DFT results

* Lu₂(CN₂)₃ [R3̄c, rhombohedral], free holes: HSE06 + spin-orbit coupling Seebeck coefficient at 900 K and a carrier concentration of 1e+18 cm⁻³ 835 uV/K, Seebeck coefficient at 900 K and a carrier concentration of 1e+19 cm⁻³ 637 uV/K, Seebeck coefficient at 900 K and a carrier concentration of 1e+20 cm⁻³ 438 uV/K, Seebeck coefficient at 900 K and a carrier concentration of 1e+21 cm⁻³ 240 uV/K